Crystal & Symmetry & Method & Formation energy [eV per atom] & experiment \\
\hline
monoclinic NbCl4 & C2/m, no. 12 & r²SCAN+rVV10 & -1.6 & formation enthalpy -694.5 kJ/mol, or -1.44 eV/atom (298 K) \\
Rb2LiUH6 & Fm-3m & r²SCAN & -0.1 & - \\
EuGa2 & P63/mmc & r²SCAN & -0.6 & - \\
hexagonal VMnB4 & P-6m2, no. 187 & r²SCAN & -0.3 & - \\
triclinic Ge3Sb2As2Te3 & P1, no. 1 & vdW-DF3-opt2 & 0.0 & - \\
triclinic CoHfF6 & P-1, no. 2 & r²SCAN+U & -3.4 & - \\
Sr2FeO3Br & P4/nmm & r²SCAN+U & -2.6 & - \\
tetragonal BaAu2Be2 & I4/mmm, no. 139 & GGA-PBE & -0.3 & - \\